Calculations on amorphous Y0.6B0.4O1.5 on 4H-SiC with DFT-r2SCAN (remark: a learned potential made the glass) yield a density of the insulating layer of 4.194 g/cc and an ε_∞ of the gate dielectric of 3.254.
With DFT-HSE06, we obtain for Ru_Ti substitutional defect at the Si0.5Ge0.5(001)/C49-TiSi2(010) interface (areal density 1.62 × 10¹⁴ cm⁻²) (remark: an idealized interface; the same calculation in r2SCAN failed its lab check) a layer-resolved impurity site energy, titanium site, atomic layer 2 of C49-TiSi2, vs. main interface site of 0.00 eV and a ΔE(X_Ti, bulk C49-TiSi2), referenced to the main interface site of 1.90 eV.